With binary-encounter-Bethe (BEB) theory on Hartree-Fock orbitals with an ωB97M-V threshold, we obtain for gaseous NMe (name: methylnitrogen) (remark: not checked against measurements) a σ_max (total electron-impact ionization) of 4.55 Å² and an electron energy at the peak of the ionisation cross section of 81 eV.

With ωB97M-V/SMD//B3LYP-D4, we obtain for the fourth transition state in the aqueous cleavage of the Si-O bond of Si(OSiH3)F2-OSiH3 (a cluster model of SiO2) by F⁻ with NH4⁺ (3 further explicit waters, etchant at 1 mol/L, its parts already together, associative path; at this point: Si-O breaks) a Si-O WBO (bond to leaving group) of 0.14, an IAO charge on the central Si atom of 1.96 e and an IAO partial charge of the leaving oxygen atom of -0.88 e.

Calculations on the gas-phase reaction Si(OCH3)3(CH2CH2CH3) + Si(O)(OSiH3)3 → Si(OCH3)3(CH2CH2CH2) + Si(OH)(OSiH3)3 (second reactant: a molecular model of a non-bridging oxygen, which is an Si-O radical; surface modeled: silica) with transition-state theory with Eckart tunneling on ωB97M-V//ωB97X-D3(BJ) (remark: not checked against measurements; overstated, as the saddle lies below the reactants) yield a log10 of the per-collision reaction probability at 100 °C in the high-pressure limit of -4.5, a log10 of the per-collision reaction probability at 200 °C in the high-pressure limit of -5.3, a log10 of the per-collision reaction probability at 300 °C in the high-pressure limit of -5.8 and a log10 of the per-collision reaction probability at 400 °C in the high-pressure limit of -6.1.

Calculations on the reaction Ru(EtCp)2 → C14H17Ru* + H* (by C-H scission; Ru(EtCp)2 = bis(ethylcyclopentadienyl)ruthenium) at a full inhibitor layer of trimethylamine (bound by NMe3 → C3H8N* + ½ H2; 3.2 per nm²) on clean Ru(0001) (1.57 nm² supercell) with rev-vdW-DF2//r2SCAN+rVV10 (remark: not checked against measurements; an unconfirmed saddle) yield a transition-state energy relative to the separated reactants of 0.67 eV, an ETS − EIS, with the adsorbed state as initial state (IS) of 1.35 eV and a change in transition-state energy due to the inhibitor (inhibited − uninhibited, most favorable site on each) of 2.50 eV.

Calculations on gaseous GeH2Me2⁺ (doublet, cation of: dimethylgermane) with ωB97X-D3(BJ) yield a net Hirshfeld charge on the Ge atom of 0.56 e, a net Hirshfeld charge on each monatomic H ligand of the central Ge of 0.01 e, a least positive q_Hirshfeld on one Me ligand of 0.09 e, a most positive sum of stockholder (Hirshfeld) atomic charges over one methyl ligand of 0.34 e, an integrated spin density on the Ge atom (Hirshfeld partitioning) of 0.23 and a Hirshfeld Nα − Nβ for each terminal H on the central Ge of 0.02.

With PBE0-D3(BJ)//ωB97X-D3(BJ), we obtain for gaseous SF3 (name: sulfur trifluoride) (remark: not checked against measurements) a vertical ionization potential of 11.33 eV, an EA_vert of 1.98 eV and an anion VDE of 3.28 eV.

Calculations on nitrogen incorporated in place of oxygen in an amorphous oxide of In, Ga and Zn in the atomic ratio 3:1:2 (on a threefold-coordinated O site with In neighbors at 2.03, 2.05 and 2.08 Å in the pristine host) with HSE06 (remark: a learned potential made the glass; not checked against measurements, and a related check on crystals missed; the RPA puts such levels lower in energy; one site in one model) yield a (+/−) level's depth below the conduction band minimum of 0.89 eV.

With rev-vdW-DF2, we obtain for adsorbed CH₃N(CH)CHCN(CH₂)CH₃ on Co(0001) (remark: this method missed its lab check) a formation energy w.r.t. CH₄(g) + NH₃(g) + H₂(g) of 6.37 eV.